Simulation summary

Sc2 Y1 Zn2 (P4/mbm, No. 127) by DFT (r2SCAN) -> ΔH_f -0.24 eV/atom
In4 Pd1 Zr5 (P4/mmm, No. 123) by DFT (r2SCAN) -> ΔH_f -0.47 eV/atom
Sr4PdBi2Sb2 (C2/m) by r2SCAN+rVV10 -> ΔH_f -0.96 eV/atom
Al1 N1 Sc1 Ti2 (P4/mmm, No. 123) by DFT (r2SCAN) -> ΔH_f -1.05 eV/atom